DFT results

HSE06 on r²SCAN geometries run on amorphous gallium-zinc oxide (1:2 Ga:Zn), Zn atom (bonded to 4 O; 3.56 Å from the defect) at interstitial H (charge -1; as H on metal; nearest metals Zn at 1.6 Å, Zn at 1.6 Å, Ga at 3.0 Å, Zn at 3.5 Å and Zn at 3.6 Å) (remark: such values missed their lab check; a learned potential made the glass; usually not the lowest form at this charge; includes a lasting rearrangement of the glass) finished: ⁶⁷Zn NQCC (C_Q) = 18.6 MHz
r2SCAN run on a-InGaZnO (In:Ga:Zn = 1:3:6), Zn atom (bonded to 4 O; 2.95 Å from the defect) at an O vacancy holding one H (charge -1; as H on metal; the missing O was bonded to 1 In, 1 Ga and 2 Zn; nearest metals Zn at 1.6 Å, Zn at 1.8 Å, Ga at 2.2 Å, In at 2.3 Å and Zn at 2.6 Å) (remark: such values missed their lab check; a learned potential made the glass; it may ionize in a larger cell; metals trap two of the electrons, and in HSE06 such forms are almost never as stable as charge +1) finished: ⁶⁷Zn NQCC (C_Q) = 18.8 MHz, quadrupolar asymmetry = 0.22
HSE06 on r²SCAN geometries run on amorphous indium-zinc oxide (1:2 In:Zn), Zn atom (bonded to 4 O at 1.93 to 2.07 Å), defect-free, quenched sample 5 (remark: such values missed their lab check; a learned potential made the glass) finished: ⁶⁷Zn NQCC (C_Q) = -16.8 MHz
LAK on r²SCAN geometries run on a-InGaZnO (In:Ga:Zn = 1:1:4), Zn atom (bonded to 4 O; 3.64 Å from the defect) at an O vacancy with one H 3.4 Å away (charge -1; as H on metal; the missing O was bonded to 1 Ga and 2 Zn; the metals nearest to the vacant site are Zn at 1.6 Å, Zn at 1.7 Å, Zn at 2.1 Å, Zn at 2.2 Å and Zn at 3.3 Å) (remark: such values missed their lab check; a learned potential made the glass; it may ionize in a larger cell; metals trap two of the electrons, and in HSE06 such forms are almost never as stable as charge +1; includes a lasting rearrangement of the glass) finished: ⁶⁷Zn NQCC (C_Q) = 20.1 MHz
HSE06 on r²SCAN geometries run on amorphous In-Zn oxide (In:Zn = 1:5), Zn atom (bonded to 4 O at 1.93 to 2.09 Å), defect-free, quenched sample 6 (remark: such values missed their lab check; a learned potential made the glass) finished: ⁶⁷Zn NQCC (C_Q) = -17.6 MHz
LAK on r²SCAN geometries run on amorphous In-Ga-Zn oxide (In:Ga:Zn = 1:3:2), Zn atom (bonded to 3 O; 3.31 Å from the defect) at an O vacancy holding one H (charge +1; as H on metal; the missing O was bonded to 2 In, 1 Ga and 1 Zn; nearest metals In at 2.0 Å, Zn at 2.1 Å, In at 2.4 Å, Ga at 3.0 Å and Ga at 3.3 Å) (remark: such values missed their lab check; a learned potential made the glass) finished: ⁶⁷Zn NQCC (C_Q) = 47.7 MHz
HSE06 on r²SCAN geometries run on amorphous gallium-zinc oxide (1:5 Ga:Zn), Zn atom (bonded to 4 O at 1.96 to 2.02 Å), defect-free, quenched sample 6 (remark: such values missed their lab check; a learned potential made the glass) finished: ⁶⁷Zn NQCC (C_Q) = -13.9 MHz
r2SCAN run on a-InGaZnO (In:Ga:Zn = 2:1:3), Zn atom (bonded to 4 O; 3.13 Å from the defect) at an O vacancy holding two H (charge 0; as two H on metals; the missing O was bonded to 3 In and 1 Zn; nearest metals In at 2.0 Å, In at 2.1 Å, Zn at 2.5 Å, In at 2.6 Å and Zn at 3.2 Å) (remark: such values missed their lab check; a learned potential made the glass) finished: ⁶⁷Zn NQCC (C_Q) = -13.6 MHz, quadrupolar asymmetry = 0.12
HSE06 on r²SCAN geometries run on amorphous gallium-zinc oxide (1:1 Ga:Zn), Zn atom (bonded to 5 O; to 4 O without the defect; 2.58 Å from the defect) at interstitial H (charge -1; as a hydroxyl; nearest metals Ga at 2.5 Å, Zn at 2.6 Å, Zn at 2.8 Å, Zn at 2.8 Å and Ga at 3.1 Å) (remark: such values missed their lab check; a learned potential made the glass; metals trap two of the electrons; includes a lasting rearrangement of the glass) finished: ⁶⁷Zn NQCC (C_Q) = 28.0 MHz
r2SCAN run on amorphous indium-zinc oxide (5:1 In:Zn), Zn atom (neighbours O at 1.87, 1.92, 1.96 and 2.21 Å; nearest metal Zn at 2.60 Å; 2.49 Å from the defect) at an O vacancy (charge +2; the missing O was bonded to 1 In and 2 Zn; nearest metals In at 2.2 Å, Zn at 2.3 Å, Zn at 2.5 Å, In at 3.2 Å and In at 3.7 Å) (remark: such values missed their lab check; a learned potential made the glass) finished: ⁶⁷Zn NQCC (C_Q) = 34.6 MHz, quadrupolar asymmetry = 0.82
r2SCAN run on amorphous gallium-zinc oxide (5:1 Ga:Zn), Zn atom (bonded to 4 O; 2.42 Å from the defect) at an O vacancy holding one H (charge +1; as H on metal; the missing O was bonded to 2 Ga and 1 Zn; nearest metals Ga at 1.8 Å, Ga at 2.2 Å, Zn at 2.4 Å, Ga at 2.9 Å and Ga at 3.1 Å) (remark: such values missed their lab check; a learned potential made the glass) finished: ⁶⁷Zn NQCC (C_Q) = 39.6 MHz, quadrupolar asymmetry = 0.30
HSE06 on r²SCAN geometries run on a-InGaZnO (In:Ga:Zn = 3:2:1), Zn atom (bonded to 5 O; 3.85 Å from the defect) at interstitial H (charge -1; as H on metal; nearest metals Zn at 1.6 Å, In at 1.9 Å, In at 2.8 Å, Ga at 3.1 Å and In at 3.4 Å) (remark: such values missed their lab check; a learned potential made the glass; usually not the lowest form at this charge; includes a lasting rearrangement of the glass) finished: ⁶⁷Zn NQCC (C_Q) = -12.1 MHz
r2SCAN run on amorphous In-Ga-Zn oxide (In:Ga:Zn = 5:1:6), Zn atom (bonded to 4 O at 1.90 to 2.19 Å), defect-free, quenched sample 5 (remark: such values missed their lab check; a learned potential made the glass; the sign means little, as η is near 1) finished: ⁶⁷Zn NQCC (C_Q) = 26.0 MHz, quadrupolar asymmetry = 0.99
r2SCAN run on amorphous InGaZnO₄ cooled from the melt at 3 K/ps, Zn atom (bonded to 4 O at 1.91 to 2.07 Å), defect-free, quenched sample 6 (remark: such values missed their lab check; a learned potential made the glass) finished: ⁶⁷Zn NQCC (C_Q) = -23.9 MHz, quadrupolar asymmetry = 0.46
LAK on r²SCAN geometries run on a-InGaZnO (In:Ga:Zn = 1:2:1), Zn atom (bonded to 4 O; 2.96 Å from the defect) at interstitial H (charge -1; as H on metal; nearest metals Ga at 1.6 Å, Ga at 2.7 Å, Zn at 2.7 Å, Zn at 3.0 Å and Zn at 3.3 Å) (remark: such values missed their lab check; a learned potential made the glass; usually not the lowest form at this charge) finished: ⁶⁷Zn NQCC (C_Q) = 18.9 MHz
r2SCAN run on amorphous indium-zinc oxide (2:1 In:Zn), Zn atom (bonded to 4 O; 2.34 Å from the defect) at an O vacancy (charge +2; the missing O was bonded to 1 In and 3 Zn; nearest metals Zn at 1.9 Å, Zn at 2.3 Å, Zn at 2.4 Å, In at 2.5 Å and In at 3.3 Å) (remark: such values missed their lab check; a learned potential made the glass) finished: ⁶⁷Zn NQCC (C_Q) = 22.4 MHz, quadrupolar asymmetry = 0.60